First-principles data

crystal & symmetry & theory & energy of mixing from BaNbO3 and BaRuO3 in the Pm-3m structure [meV/atom] & Poisson's ratio (Hill average) & longitudinal speed of sound in a polycrystal [km/s] & transverse speed of sound in a polycrystal [km/s] & elastic Debye temperature [K] \\
\hline
RuNbBa2O6 & Fm-3m, No. 225 & PBE & -121.4 & 0.280 & 6.338 & 3.505 & 488.1 \\